First-principles data

| formula | symmetry | case | method | remark | effective activation energy for Al vacancy-mediated diffusion along the a axis at 300 °C (formation + migration) [eV] | effective diffusion activation energy E_a at 300 °C, Al self-interstitial mechanism, a direction, sum of formation and migration energies [eV] |
|---|---|---|---|---|---|---|
| Al6Re | Cmcm | 0.2 at.% excess Re | RPBE + dilute-defect thermodynamics | the same calculation in r2SCAN missed its lab check on diffusion in compounds | 1.57 | 2.17 |